DFT results

At the r2SCAN meta-GGA level, W at the Σ9 (114)[1-10] symmetric tilt grain boundary in fcc Ir (substituting for Ir, 0.8 solute atoms per nm²) (remark: a lower structure may exist) shows a nearest-neighbour W–Ir spacing (minimum) of 2.65 Å, a q_Bader(W solute) of 1.37 e and a grain boundary expansion relative to the clean boundary, measured along the boundary normal of 0.00 Å.